{"formula": "TaN", "sg": "No. 187", "case": "WC-type phase, stretched in the [10-10] direction under uniaxial stress conditions", "xc": "r2SCAN", "Ta-N bond length (most elongated bond of this type) under a tensile strain of 12.5% [Å]": 2.397, "Ta-N bond length (most elongated bond of this type) under a tensile strain of 15% [Å]": 2.446, "Ta-N bond length (most elongated bond of this type) under a tensile strain of 17.5% [Å]": 2.504, "Ta-N bond length (most elongated bond of this type) under a tensile strain of 20% [Å]": 2.580, "Ta-N bond length (most elongated bond of this type) under a tensile strain of 22.5% [Å]": 2.657}